First-principles data

1T-HfSe2
functional: PET-MAD-S 1.6+D3(BJ) (machine-learned potential)
volume: 25 Å³/atom

Cr2Zn (I4/mmm)
functional: r2SCAN
remark: not the ground state; doubtful
formation energy: 0.3 eV/atom

NbMnPt2 (I4/mmm)
functional: HSE06
remark: not the ground state; without LO-TO splitting
highest zone-center phonon frequency: 239 cm-1

Ba6Sr2MgCa3 (Imm2), +1.5% uniaxial strain along [100]
functional: GAM
volume: 53 Å³/atom